Simulation summary

- hydroxylated monoclinic ZrO₂(1̄11) with 4.5 bridging OH/nm², reaction O-H* + HfCl4 → O-HfCl3* + HCl (first ligand exchange), in-plane supercell area 1.33 nm²: RPBE//r²SCAN+rVV10 (remark: r2SCAN+rVV10 missed its lab check on barriers) energy of the transition state above the separated reactants -0.07 eV, reverse activation barrier with an intermediate as starting state 0.80 eV, ΔE‡_overall, largest rise from any state to a subsequent one, desorption step included 1.07 eV
- clean (110) surface of tungsten, reaction MoCp2H2 → MoH(C5H5)2* + H* (MoCp2H2 = bis(cyclopentadienyl)dihydridomolybdenum) at a full inhibitor layer of aniline (bound by aniline → C6H6N* + ½ H2; 2.0 per nm²), less one molecule per cell,, in-plane cell area 1.48 nm²: optB88-vdW//r²SCAN+rVV10 (remark: not checked against measurements; an unconfirmed saddle) saddle-point energy relative to the isolated reactants -3.88 eV, activation barrier from the adsorbed state 0.03 eV, ΔETS, inhibited minus uninhibited surface, each at its best site 0.38 eV